Calculated properties

UCuP₂ (space group I4/mmm), (001) biaxial strain, ε = +3% | HSE06 hybrid DFT | mean density of states in a window of roughly ±0.2 eV centred on EF 0.232 states/eV per atom | degree of spin polarisation around EF 26.36 % | maximum local spin moment 1.918 μ_B
Hf₆VCrMn₈ (space group I4/mmm) | r2SCAN meta-GGA (remark: doubtful) | magnetic moment 0.91 μB per atom
Sc₄WMn₅ (space group P4/mmm), FM | rVV10 | magnetic moment 0.57 μB per atom
HfZrS₃Se (space group Pm) | SevenNet-0+D3(BJ) (machine-learned potential) | E_form -1.58 eV/atom